First-principles data

When the reaction O-H* + Hf(MeCp)2Me(OMe) → O-Hf(MeCp)2(OMe)* + CH4 (Hf(MeCp)2Me(OMe) = methoxo(methyl)bis(methylcyclopentadienyl)hafnium) at a full inhibitor layer of (dimethylamino)trimethylsilane (bound by SiMe3(NMe2) + H* → SiC3H9* + C2H7N; 2.5 per nm²), less one molecule per cell, on amorphous HfO2 with 6.7 OH per nm² (1.19 nm² cell, gas at 10 Pa) is calculated with transition-state theory on ωB97M-V//r2SCAN+rVV10 (remark: not checked against measurements; a spectator ligand has slipped on or left its metal; an unconfirmed saddle; one patch of a glass that a learned potential made; with estimated vibrations), the Arrhenius activation energy for reaction from the adsorbed state (250 °C) is 1.67 eV, the log10 of the rate constant from the adsorbed state in s⁻¹ at 250 °C is -5.6, the lg(k_rev/s⁻¹), T = 250 °C is -4.2 and the log10 of the reactive sticking coefficient at 250 °C is -12.4.
We ran transition-state theory on r2SCAN+rVV10 on the reaction [CH3O3S]* + Ru(tmm)(CO)3 → [CH3O3S]Ru(tmm)(CO)2* + CO (Ru(tmm)(CO)3 = tricarbonyl(trimethylenemethane)ruthenium) at a full inhibitor layer of methanesulfonic acid (bound by MeSO3H + NH2* → CH3SO3* + NH3; 3.4 per nm²), less one molecule per cell, on a-Si3N4 surface bearing 4.3 NH2 groups and 4.3 NH groups per nm² (cell footprint 1.16 nm², gas pressure set to 10 Pa) (remark: not checked against measurements; an unconfirmed saddle; its edge-sharing tetrahedra may be unusually reactive; one patch of a glass that a learned potential made; the slab has a lower form; with estimated vibrations) and found that its Arrhenius activation energy for reaction from the adsorbed state (250 °C) is 1.91 eV, its log10 of the frequency factor for reaction of the adsorbed molecule in s⁻¹ at 250 °C is 13.5, its log10 of the rate constant from the adsorbed state in s⁻¹ at 250 °C is -5.0, its lg(k_rev/s⁻¹), T = 250 °C is 8.2 and its log10 of the reactive sticking coefficient at 250 °C is -17.2.
When the reaction OH* + phenol → OPh* + H2O on methylated amorphous SiO2 as a model for SiOCH, with 2.8 Si–CH3 nm⁻² and 1.4 OH nm⁻² (cell footprint 1.45 nm², gas pressure set to 10 Pa) is calculated with transition-state theory on ωB97M-V//r2SCAN+rVV10 (remark: r2SCAN+rVV10 missed its lab check on sticking probabilities; one patch of a glass that a learned potential made; the slab may have a lower form; with estimated vibrations), the Arrhenius activation energy for reaction from the adsorbed state (250 °C) is 1.42 eV, the log10 of the rate constant from the adsorbed state in s⁻¹ at 250 °C is -1.8, the lg(k_rev/s⁻¹), T = 250 °C is 0.9 and the log10 of the reactive sticking coefficient at 250 °C is -11.9.
We ran transition-state theory on HSE06-D3(BJ)//r2SCAN+rVV10 on the reaction [C2H5O]* + Hf(NMe2)4 → NMe2* + [C2H5O]Hf(NMe2)3 (Hf(NMe2)4 = tetrakis(dimethylamido)hafnium) at a full inhibitor layer of ethanol (bound by EtOH + OH* → C2H5O* + H2O; 5.4 per nm²), less one molecule per cell, on OH-terminated amorphous Al2O3 (7.2 OH nm⁻²) (cell footprint 1.11 nm², gas pressure set to 10 Pa) (remark: not checked against measurements; from a constrained structure, not a true saddle; one patch of a glass that a learned potential made; the slab has a lower form; with estimated vibrations) and found that its Arrhenius activation energy for reaction from the adsorbed state (250 °C) is 1.35 eV, its log10 of the rate constant from the adsorbed state in s⁻¹ at 250 °C is -3.1, its lg(k_rev/s⁻¹), T = 250 °C is 2.1 and its log10 of the reactive sticking coefficient at 250 °C is -14.2.